Simulation summary

| Crystal | System | Method | Remark | Isotropic ⁷³Ge hyperfine constant [MHz] | Uniaxial part (A∥ − A_iso)/2 of the Ge-73 hyperfine tensor [MHz] |
|---|---|---|---|---|---|
| zinc blende Si₀.₅Ge₀.₅ | Si vacancy (VSi), an ordered alloy, charge -1, spin 3/2, about Td symmetry, nucleus: Ge with 4 Si at 2.40 to 2.41 Å, 4.07 Å from the atom with the most spin, mean of 12 alike | r²SCAN on HSE06 geometries | the isotropic part lacks core polarization | -3.47 | -0.66 |